Task: estimate the harmonic transition-state theory on r²SCAN+rVV10//rev-vdW-DF2 result for the reaction Ru(C6H6)(chd)* → Ru(cyclo[CCHCHCHCHCH])(chd)* + H* on Ru(10-11) (chd: 1,3-cyclohexadiene) (remark: the same calculation in rev-vdW-DF2 missed its lab check on barriers; an adsorbate's ring lies on the surface, and has nearly left its metal).
Answer: log10 of the site-normalized backward rate constant in s⁻¹ at unit coverages, 300 °C -20.7

Task: estimate the harmonic transition-state theory on optB88-vdW//rev-vdW-DF2 result for the reaction MoO(acac)2(OH)* + H* → MoO(acac)2* + H2O* on Mo(111) (acac: acetylacetonate) (remark: the same calculation in rev-vdW-DF2 missed its lab check on barriers; the barrier may be far too high, as the path may not begin at the reactant's lowest pose; only an estimate, as no saddle converged).
Answer: log10 of the site-normalized backward rate constant in s⁻¹ at unit coverages, 300 °C -1.3